crystal; symmetry; functional; remark; ΔE_mix vs. C2/m La₆SbBi₅ and C2/m La₆SbAs₅ [meV per atom]
La₆SbBi₂As₃; No. 5; vdW-DF2; doubtful: it includes the strain energy of another functional's geometry; 25.29